Calculated properties

Formula, Symmetry, System, Method, Work function Φ [eV]
Zr3Ti2TaN6, C2/m, "(010) surface, 4.7 Å film", r2SCAN+SOC, 2.96